DFT results

Task: estimate the RPBE on rescaled r2SCAN geometries result for cleavage fracture on (10-10) planes in Zn (zinc) (P63/mmc) (interlayer spacing 1.51 Å at the cleavage plane) (remark: not checked against measurements).
Answer: rigid work of separation (both faces together, unrelaxed) 1.373 J/m² and peak traction (in rigid separation, estimated at r2SCAN's peak opening) 11.0 GPa

Q: What does LAK on r2SCAN geometries give for a Zn atom (neighbours O at 1.81, 1.85 and 1.97 Å; nearest metal Ga at 2.89 Å; 2.44 Å from the defect) at an O vacancy (charge +2; the missing O was bonded to 2 In and 2 Zn; nearest metals In at 2.4 Å, Zn at 2.4 Å, Zn at 2.5 Å, In at 2.7 Å and Ga at 3.4 Å) in InGaZnO4 (amorphous, low density, 5.24 g/cm³) (remark: such values missed their lab check; a learned potential made the glass)?
A: The quadrupole coupling C_Q of ⁶⁷Zn is 55.4 MHz and the field-gradient asymmetry η is 0.67.

Task: estimate the r2SCAN+rVV10 result for the etch step (*Si)SiH3 + HF(g) + H2O(g) → *SiH + H2O(g) + SiH3F(g) (HF breaking the last Si-Si back bond, with H2O as the proton's relay) on H-Si(111) surface with each top Si atom singly terminated (supercell cross-section 1.15 nm²) (remark: so low a frequency is only rough).
Answer: lower bound on the transition state's imaginary frequency 112 cm-1

Q: What does rev-vdW-DF2 give for the reaction CCHCHCHCHCC* + O* → CCHCHCCHCC* + OH* on the Mo(110) surface (remark: this method missed its lab check)?
A: The activation barrier from the separately adsorbed reactants is 1.58 eV.

Q: What does r²SCAN give for an In dangling bond (backed by two As and one O) near the interface of HfO2 on In-terminated InAs(001) (0.3 Å into the InAs from interface 1, the upper cation-terminated (001) face of InAs against HfO2, total charge +1, reaction: In-H + H on an anion → bare In + H2) (remark: one path at one site in one model; not checked against measurements)?
A: The energy of the initial state relative to the neutral dangling bond alone, H2 in the gas and a hole at the valence edge of InAs is -1.17 eV, the energy of the transition state relative to the neutral dangling bond alone, H2 in the gas and a hole at the valence edge of InAs is -0.48 eV and the energy of the final state relative to the neutral dangling bond alone, H2 in the gas and a hole at the valence edge of InAs is -0.62 eV.

Task: estimate the harmonic transition-state theory on r2SCAN+rVV10//rev-vdW-DF2 result for the reaction Co(EtCp)* → Co* + (EtCp)* on Al/Co-terminated CoAl(110) (remark: the same calculation in rev-vdW-DF2 missed its lab check on barriers; the energy of spin polarization is rev-vdW-DF2's; the program warned about an electronic state; may be too high, as its change with spin is borrowed; DFT didn't follow the whole path; the slab's lower magnetic state isn't used).
Answer: log10 of the backward rate constant in s⁻¹ (300 °C, per site at unit coverages) 6.8

Q: What does HSE06 on r2SCAN+rVV10 geometries give for polar orthorhombic (Pca21) Hf0.5Zr0.5O2 with Ce on 6.25% of the cation sites (-3% biaxial strain relative to the polar phase's (001) plane, lowest-energy orientation for this phase, one Hf15Zr15Ce2O64 SQS cell) (remark: not checked against measurements)?
A: The calculated band gap (counting any defect levels) is 4.14 eV.

Task: estimate the r2SCAN+rVV10 result for polar orthorhombic HfO2 (No. 29) with Al on 12.5% of cation sites, filling adjacent cation planes perpendicular to the b axis one after another, and compensating vacancies on 3.12% of O sites (polar–spacer layer exchange pathway, uniform ferroelectric switching in a Hf28Al4O62 supercell at zero stress) (remark: this method missed its lab check; includes an atom's hop to another site; another path to the same state is lower; real films switch at far lower fields).
Answer: intrinsic coercive field from the path's steepest slope (forward) 12.8 MV/cm and intrinsic coercive field from the path's steepest slope (backward) 11.8 MV/cm

Q: What does rev-vdW-DF2 give for an ordered monolayer of the thiol C12H23F3S (R-SH → RS* + ½ H2, R = 12,12,12-trifluorododecyl) on bare W(110) (4.04 molecules per nm², 2 per cell) (remark: this kind of calculation missed its lab check; such changes were mostly too negative)?
A: The change in work function on coating is -0.98 eV.

Task: estimate the r2SCAN on HSE06 geometries result for a Mo interstitial (Mo_i) in monoclinic hafnium oxide (charge -3, spin 1/2, about C1 symmetry, nucleus: Hf with 7 O at 2.06 to 2.34 Å and 1 Mo at 2.73 Å, 2.73 Å from the atom with the most spin) (remark: hardly checked against measurements for such a metal; this charge is never the stable one; the orbital term is left out, and may be large; the isotropic part lacks core polarization).
Answer: isotropic ¹⁷⁷Hf hyperfine coupling a 36.1 MHz and axial ¹⁷⁷Hf hyperfine coupling b (A∥ = a + 2b) 2.76 MHz

Task: estimate the r2SCAN ΔSCF on r2SCAN+rVV10 geometries result for an N atom (bonded to 3 C and Al) of gaseous trihydrido(trimethylamine)aluminium (AlH3(NMe3)) (isolated-molecule calculation) (remark: its lab check passed, but lacked some of these elements).
Answer: core-level N 1s binding energy (from the vacuum level, calibrated to one measured line) 406.57 eV, core-level N 1s binding-energy shift (relative to N bonded to 3 H in gaseous NH3) 1.05 eV, initial-state part of the N 1s shift (relative to N bonded to 3 H in gaseous NH3) 2.57 eV and final-state (screening) part of the N 1s shift (relative to N bonded to 3 H in gaseous NH3) -1.52 eV

Task: estimate the RPBE//r2SCAN+rVV10 result for the clean AlN(10-10) surface after uptake of 13.0 Cl atoms/nm² (0.93 nm^2 surface supercell) (remark: a rebuilt layer, which a real surface needn't reach).
Answer: shift of the vacuum level from the unmodified surface (against the potential deep in the slab) 2.39 eV

Task: estimate the LAK on r2SCAN geometries result for a Zn atom (bonded to 4 O; to 3 O without the defect; 3.53 Å from the defect) at an O vacancy holding one H (charge +1; as H on metal; the missing O was bonded to 1 Ga and 3 Zn; nearest metals Zn at 1.7 Å, Zn at 1.9 Å, Zn at 2.2 Å, Ga at 2.9 Å and Zn at 2.9 Å) in a-InGaZnO (In:Ga:Zn = 1:3:6) (remark: such values missed their lab check; a learned potential made the glass).
Answer: quadrupole coupling C_Q of ⁶⁷Zn 37.0 MHz

Task: estimate the r2SCAN+rVV10//rev-vdW-DF2 result for HfBr3 (P63/mcm) (remark: has imaginary modes; open d shells are described poorly without a U; only collinear orders in a small cell were searched).
Answer: net magnetic moment per formula unit 0.15 μB and largest atomic moment 0.12 μB

Q: What does B3LYP-D4/C-PCM give for the intermediate in the aqueous cleavage of the Zn-O bond of Zn(OH)(H2O)2-OZn(OH)(H2O)2 (a cluster model of an oxide of In, Ga, Zn or Sn, such as IGZO or ITO) by H2SO4 (3 further explicit waters, etchant at 1 mol/L, its parts already together, a path on which the metal first binds the new group; at this point: with the bond whole and a new group other than water on the metal)?
A: The Zn-O distance (bond to the leaving group) is 1.982 Å.

Task: estimate the r²SCAN result for a freestanding 0.74 nm (111) film of NiAl (nickel monoaluminide) (Pm-3m) (thickness 9 atomic layers, two Al-terminated surfaces, plus an ordered top-side O adlayer, areal density 7.1 at./nm², T = 300 K, I ∥ [10-1], resolved by atomic-sphere weights).
Answer: share of the ballistic conductance (layer 6 from the top, Ni) 25.6 %, share of the ballistic conductance (layer 7 from the top, Al) 2.8 %, share of the ballistic conductance (layer 8 from the top, Ni) 19.3 % and share of the ballistic conductance (layer 9 from the top, Al) 3.4 %